DFT results

LAK on r2SCAN geometries gives an O atom (bonded to 1 In and 2 Ga; 3.15 Å from the defect) at an O vacancy holding one H (charge +1; as H on metal; the missing O was bonded to 3 In; nearest metals In at 1.9 Å, In at 2.2 Å, In at 2.3 Å, Ga at 2.9 Å and Ga at 3.5 Å) in amorphous InGaZnO4 (cooled at 3 K/ps) (remark: such values missed their lab check; a learned potential made the glass) a ¹⁷O NMR quadrupolar coupling parameter C_Q of 2.34 MHz.
LAK on r2SCAN geometries predicts that an O atom (bonded to 1 In, 1 Ga and 1 Zn; 3.50 Å from the defect) at interstitial H (charge -1; as a hydroxyl; nearest metals Zn at 2.5 Å, In at 2.7 Å, Ga at 2.8 Å, In at 2.8 Å and In at 3.0 Å) in amorphous In-Ga-Zn-O (In:Ga:Zn = 1:3:2) (remark: such values missed their lab check; a learned potential made the glass; metals trap two of the electrons, and in HSE06 such forms are almost never as stable as charge +1; includes a lasting rearrangement of the glass) has a ¹⁷O NMR quadrupolar coupling parameter C_Q of 4.68 MHz.
HSE06 on r2SCAN geometries gives an O atom (bonded to 1 In, 1 Ga and 2 Zn; 2.82 Å from the defect) at interstitial H (charge +1; as a hydroxyl; nearest metals Zn at 2.2 Å, Zn at 2.4 Å, Zn at 2.4 Å, Ga at 2.6 Å and Zn at 2.8 Å) in amorphous In-Ga-Zn oxide (In:Ga:Zn = 1:3:6) (remark: such values missed their lab check; a learned potential made the glass; includes a lasting rearrangement of the glass) a ¹⁷O NMR quadrupolar coupling parameter C_Q of 2.50 MHz.
LAK on r2SCAN geometries predicts that an O atom (neighbours Zn at 1.94 Å (which has 5 O), Zn at 2.02 Å (4 O), In at 2.08 Å (5 O), Zn at 2.19 Å (4 O); 2.21 Å from the defect) at an O vacancy holding one H (charge -1; as H on metal; the missing O was bonded to 1 In and 3 Zn; nearest metals Ga at 1.5 Å, In at 1.8 Å, Zn at 2.5 Å, Zn at 2.6 Å and Zn at 3.3 Å) in amorphous In-Ga-Zn-O (In:Ga:Zn = 1:1:4) (remark: such values missed their lab check; a learned potential made the glass; metals trap two of the electrons, and in HSE06 such forms are almost never as stable as charge +1) has a ¹⁷O NMR quadrupolar coupling parameter C_Q of 3.43 MHz and a η (EFG) of 0.34.
LAK on r2SCAN geometries predicts that an O atom (neighbours Ga at 1.84 Å (which has 4 O), Zn at 2.01 Å (3 O), Zn at 2.10 Å (4 O), In at 2.21 Å (6 O); 3.74 Å from the defect) at an O vacancy (charge +2; the missing O was bonded to 3 In and 1 Zn; nearest metals In at 2.1 Å, In at 2.2 Å, Zn at 2.4 Å, In at 2.8 Å and Zn at 3.5 Å) in amorphous In-Ga-Zn-O (In:Ga:Zn = 1:1:2) (remark: such values missed their lab check; a learned potential made the glass; includes a lasting rearrangement of the glass; the sign means little, as η is near 1) has a ¹⁷O NMR quadrupolar coupling parameter C_Q of 2.99 MHz and a η (EFG) of 0.95.
LAK on r2SCAN geometries predicts that an O atom (bonded to 1 In and 3 Zn at 1.90 to 2.18 Å) in amorphous In-Ga-Zn-O (In:Ga:Zn = 2:1:3) (pristine structure from quench run 1) (remark: such values missed their lab check; a learned potential made the glass) has a ¹⁷O NMR quadrupolar coupling parameter C_Q of 2.93 MHz.